Calculated properties

At the Stillinger-Weber (force field) level, Cd$_{6}$TeS$_{3}$Se$_{2}$ (Cm) ((001) biaxial strain, ε = +1%) shows a volume of 27.5 Å³ per atom.